Calculated properties

crystal, symmetry, system, method, remark, result
"4H-SiC (112̄0), clean", -, "C atom (bonded to 3 H and Si; one of 3 alike) of intact adsorbed SiMe3(NMe2), adsorbed at a surface density of 0.93 × 10¹⁴ per cm²", HSE06 ΔSCF on r2SCAN+rVV10 geometries, "its lab check passed, but had no case like this; at best metastable, as a reacted form is lower", "core-level C 1s binding energy (from the vacuum level of the adsorbate-free surface, calibrated to one measured line) 289.96 eV; core-level C 1s binding-energy shift (relative to the substrate's own line) 2.06 eV"
hexagonal IrAl₃, "P6₃/mmc, hexagonal", "(112̄0) surface, Na3As-type structure, 17.1 Å slab, relaxed in the 1×1 cell, cut between atomic planes 2.13 Å apart, with Ir and Al outermost on both sides, for the outermost Al atom", DFT (r2SCAN), -, outward displacement from the bulk site 0.15 Å; lateral displacement from the bulk site 0.01 Å; Bader charge 1.03 e; shortest Al-Ir distance 2.5 Å
amorphous In-Ga oxide (In:Ga = 1:5), -, "Ga atom (bonded to 5 O at 1.89 to 1.98 Å), defect-free, quenched sample 4", HSE06 on r2SCAN geometries, such values missed their lab check; a learned potential made the glass, quadrupole coupling C_Q of ⁷¹Ga 26.6 MHz
reaction Rh(cod)(Cp)* → Rh(Cp)* + cod* on Rh(111) precovered with 7.6 CO per nm², -, "1.57 nm² cell, cod: 1,5-cyclooctadiene", harmonic transition-state theory on r2SCAN+rVV10//rev-vdW-DF2, "the same calculation in rev-vdW-DF2 missed its lab check on clean surfaces' barriers; the barrier may be too high, as the path starts above the reactants' lowest state; any barrier to entering the layer is left out; DFT didn't follow the whole path; the slab's lower magnetic state isn't used; may be too fast, as any rise to the separated fragments isn't counted", "log10 of the reaction probability per collision from the gas (300 °C, if the layer doesn't block it) -0.1"